First-principles data

1. Ti2PdAl3 (space group R-3m, rhombohedral): GGA-PBEsol formation energy -0.55 eV per atom
2. MgMoAu2 (space group P4/mmm, tetragonal): HSE density of states within about 0.2 eV of the Fermi level 0.430 states/eV per atom, mean Fermi velocity 6.422 10⁵ m/s
3. Tl2Pb2S3 (space group C2/m, monoclinic), (001) in-plane biaxial strain of +1%: r²SCAN+rVV10 lowest optical phonon at the zone centre (negative if imaginary) 37.21 cm⁻¹
4. NbAsP (space group C2/m, monoclinic): PET-OMAD-S (machine-learned potential) formation energy -0.67 eV per atom
5. SrLa2ZnO5 (space group I4/mcm): r²SCAN+D3(BJ)-ATM formation energy -3.09 eV per atom
6. Au7Zn (space group Fm-3m, cubic): r²SCAN volume 17.1 Å³ per atom
7. AsTe (space group I4/mmm, tetragonal): HSE density of states within about 0.2 eV of the Fermi level 0.266 states/eV per atom, mean Fermi velocity 14.23 10⁵ m/s
8. ordered Ba0.75Sr0.25IBr (space group Pm, monoclinic): r²SCAN mean distance from Ba to its 9 nearest neighbours 3.516 Å, mean distance from Sr to its 9 nearest neighbours 3.452 Å